First-principles data

amorphous Ti36Si24N40 (a-Ti36Si24N40) (melted and then quenched) was studied in PBEsol (remark: not fully relaxed; a learned potential made the glass), where its shortest distance from Si to the nearest Si equals 2.30 Å, its shortest distance from Si to the nearest Ti equals 2.43 Å, its shortest distance from Si to the nearest N equals 1.68 Å, its shortest distance from Ti to the nearest Ti equals 2.65 Å, its shortest distance from Ti to the nearest N equals 1.85 Å and its shortest distance from N to the nearest N equals 2.41 Å.